DFT results

## OH-terminated m-ZrO$_{2}$(001) (7.5 bridging OH nm⁻²), surface Zr atom (bonded to 6 O, and to Cl of the adsorbate; 1.1 Å below the adsorbate-free surface's top heavy atom) beside reacted SiMe3Cl (split into C3H9Si (on O) and Cl (on Zr)), adsorption density 0.93 nm⁻²
PBEsol ΔSCF on r2SCAN+rVV10 geometries results
remark: its lab check passed, but had no case like this; its calibration, in a metal, may not carry over; other products may be lower; less sure for a transition metal in a compound
core-level Zr 3d5/2 binding energy (from the vacuum level of the adsorbate-free surface, calibrated to one measured line): 186.14 eV

## OH-terminated m-HfO$_{2}$(001) (7.6 bridging OH nm⁻²), Zr atom (in C9H17N2Zr; bonded to H, 2 N and 6 C, and to 3 O of the surface) of the adsorbed product of the step O-H* + ZrCp(NMe2)3 → O-Zr(C5H5)(NMe2)2* + HNMe2, adsorption density 0.95 nm⁻²
PBEsol ΔSCF on r2SCAN+rVV10 geometries results
remark: its lab check passed, but had no case like this; its calibration, in a metal, may not carry over; the product may have lower forms; less sure for a transition metal in a compound
core-level Zr 3d5/2 binding energy (from the vacuum level of the adsorbate-free surface, calibrated to one measured line): 186.15 eV